monoclinic ZnNaKO₂ in #12 by DD-r2SCANH with spin-orbit coupling => excess of the least direct gap over the band gap by DD-r2SCANH 0.00 eV
tetragonal SrC₄O₄ in #83 by DD-r2SCANH with spin-orbit coupling => excess of the least direct gap over the band gap by DD-r2SCANH 0.43 eV
monoclinic Ba₂YTiO₆H in #8 by DD-r2SCANH with spin-orbit coupling => excess of the least direct gap over the band gap by DD-r2SCANH 0.03 eV
CuBO2 in R-3m by DD-r2SCANH with spin-orbit coupling => excess of the least direct gap over the band gap by DD-r2SCANH 0.31 eV
orthorhombic ZnLi₂Cl₄ in #31 by DD-r2SCANH with spin-orbit coupling => excess of the least direct gap over the band gap by DD-r2SCANH 0.00 eV
tetragonal CsHICl in #127 by DD-r2SCANH with spin-orbit coupling => excess of the least direct gap over the band gap by DD-r2SCANH 0.00 eV
orthorhombic TiNaCsO₃ in #63 by DD-r2SCANH with spin-orbit coupling => excess of the least direct gap over the band gap by DD-r2SCANH 0.07 eV
orthorhombic ZrCuTlS₃ in #63 by DD-r2SCANH with spin-orbit coupling => excess of the least direct gap over the band gap by DD-r2SCANH 0.02 eV
defect chalcopyrite Ga₂HgSe₄ by DD-r2SCANH with spin-orbit coupling => excess of the least direct gap over the band gap by DD-r2SCANH 0.00 eV
tetragonal BiLi₃O₄ in #136 by DD-r2SCANH with spin-orbit coupling => excess of the least direct gap over the band gap by DD-r2SCANH 0.30 eV
monoclinic In₃Te₄Cl in #8 by DD-r2SCANH with spin-orbit coupling => excess of the least direct gap over the band gap by DD-r2SCANH 0.04 eV
rhombohedral PbSrS₂ in #166 by DD-r2SCANH with spin-orbit coupling => excess of the least direct gap over the band gap by DD-r2SCANH 0.00 eV
orthorhombic VAgCaO₄ in #63 by DD-r2SCANH with spin-orbit coupling => excess of the least direct gap over the band gap by DD-r2SCANH 0.29 eV
Cs2GeI2Br2 in Fmm2 by DD-r2SCANH with spin-orbit coupling => excess of the least direct gap over the band gap by DD-r2SCANH 0.00 eV
hexagonal SnKP in #186 by DD-r2SCANH with spin-orbit coupling => excess of the least direct gap over the band gap by DD-r2SCANH 0.13 eV
hexagonal CaSr₃Li₄As₄ in #186 by DD-r2SCANH with spin-orbit coupling => excess of the least direct gap over the band gap by DD-r2SCANH 0.00 eV